First-principles data

## a-SiO<sub>2</sub> with an OH site density of 4.1 sites/nm², reaction O-[C3H9Si]* + AlCl3 → O-AlCl2* + [C3H9Si]Cl at a full inhibitor layer of (dimethylamino)trimethylsilane (bound by SiMe3(NMe2) + H* → SiC3H9* + C2H7N; 2.8 per nm²), less one molecule per cell,, cell footprint 1.45 nm², gas pressure set to 10 Pa
transition-state theory on optB88-vdW//r2SCAN+rVV10 results
remark: not checked against measurements; one patch of a glass that a learned potential made; the slab has a lower form; with estimated vibrations
decadic logarithm of the rate coefficient in s⁻¹ for reaction out of the adsorbed state at 250 °C: -1.9

## Si(111) with one H bonded to every outermost Si atom, etch step (*Si)GeH3 + HCl(g) → *SiH + GeH3Cl(g) (HCl breaking the last Ge-Si back bond), 1.15 nm² supercell
ωB97M-V//r2SCAN+rVV10 results
remark: not checked against measurements
E<sub>ads</sub> before reaction (negative = bound): -0.15 eV
reaction energy ΔE = E(separated products) − E(separated reactants): -0.20 eV
energy of the adsorbed product state with respect to the separated reactants: -0.37 eV
energy of the desorbed gaseous product relative to its adsorbed state: 0.17 eV

## two-atom system of uncharged Cl and Ru in free space, lowest electronic state found, unrestricted calculation
scalar-relativistic r2SCAN results
expectation value of S² at a separation of 0.25 Å: 3.79
expectation value of S² at a separation of 0.3 Å: 4.34
expectation value of S² at a separation of 0.35 Å: 1.03
expectation value of S² at a separation of 0.4 Å: 0.78
expectation value of S² at a separation of 0.45 Å: 0.77
expectation value of S² at a separation of 0.5 Å: 0.76

## surface-bound SiH<sub>3</sub>SiH<sub>2</sub> on silicon-terminated NiSi<sub>2</sub>(111)
rev-vdW-DF2 results
shortest Si_ads–Si_surf distance: 2.35 Å
longest Si-H bond length in the adsorbate: 1.50 Å
Si-Si bond length of the adsorbed species: 2.35 Å

## CHCCHCC/ScSi(010) (Sc/Si-terminated, axis convention c < a < b)
rev-vdW-DF2 results
remark: this method missed its lab check
E<sub>f</sub> (vs. CH<sub>4</sub>(g), H<sub>2</sub>(g)): 7.13 eV

## pristine TiN(100), surface Ti atom (bonded to 5 N, and to Cl of the adsorbate; 0.1 Å below the adsorbate-free surface's top heavy atom; one of 3 alike) beside reacted Si(nPr)Cl3 (split into C3H7Cl2Si (on Ti) and Cl (on Ti)), θ = 0.86 nm⁻²
r2SCAN on r2SCAN+rVV10 geometries results
remark: other products may be lower
Bader atomic charge q(Ti) in the electronic ground state: 1.87 e
net Bader charge of the core-ionized titanium atom, core-hole charge included: 1.49 e
highest minus lowest initial-state Ti 2p3/2 core-level shift (CLS) among like atoms: 0.30 eV

## the reaction Mo(C6H6)2* → Mo(C6H6)* + C6H6* on Mo(110) precovered with 11.4 H per nm², 1.75 nm² cell
harmonic transition-state theory on RPBE//rev-vdW-DF2 results
remark: DFT didn't follow the whole path; may be too fast, as any rise to the separated fragments isn't counted; the reactant is unbound in this method, so this means little
log₁₀ of the forward rate constant k<sub>f</sub> (s⁻¹) at 200 °C: -0.7
log₁₀ of the forward rate constant k<sub>f</sub> (s⁻¹) at 300 °C: 1.5
log₁₀ of the forward rate constant k<sub>f</sub> (s⁻¹) at 400 °C: 3.1

## beta-trisilicon tetranitride (P6<sub>3</sub>/m, No. 176), substitutional B on the Si site (B<sub>Si</sub>), q = -1, defect density 1×10²⁰ cm⁻³, without phonon-carrier scattering, orientational average
PBEsol (partly with r2SCAN force constants) + T-matrix and Boltzmann transport results
remark: the same calculation in r2SCAN missed its lab check on dopants that give free carriers; the defect's scattering is probably a little low; this method makes the pure crystal's conductivity far too high
excess thermal resistivity at 300 K: 1.2 m K/kW